Compound & Method & Remark & Energy difference between substitutional W and the most stable state of W there [eV] & Excess energy of the W_Ru–V_Ru defect complex over the most favorable W state there [eV] \\
\hline
W diffusion along the (11-21)[1-100] symmetric tilt grain boundary in hcp Ru & r²SCAN & this method missed its lab check & 0.00 & 1.75 \\